First-principles data

Formula & Case & Functional & Remark & Shortest Br(adsorbate)-Ti(surface) bond length [Å] & min. d(H···F), H-bond with the adsorbed molecule's Br-H as the donor [Å] & Largest change in Br-H bond length on adsorption [Å] \\
\hline
HBr adsorbate on fluorinated anatase TiO$_{2}$(001), σ(terminal F) = 4.7 nm⁻² & molecular adsorbate, areal density 0.78 nm⁻² & r2SCAN+rVV10 & the real surface's reconstruction is left out & 2.71 & 1.54 & 0.075 \\